First-principles data

β-Si3N4(0001) with 6.0 NH2 and 6.0 NH per nm², band of the symmetric N-H stretch of NH2 bonded to Si (one mode per cell) at the reacting site after the step N-HfCl(NH2)2* + NH3 → N-Hf(NH2)3* + HCl (earlier: HfCl4 binds at N-H and loses Cl as HCl, then NH3 replaces the grafted group's Cl with NH2, releasing HCl (twice)), 1.5 nm² cell by r2SCAN+rVV10 (remark: such values missed their lab check in r2SCAN+rVV10; the product may have lower forms) => harmonic frequency 3472 cm-1, anharmonic wavenumber estimated from a Morse potential 3312 cm-1, harmonic frequency ω of the deuterated analog (D for H) 2513 cm-1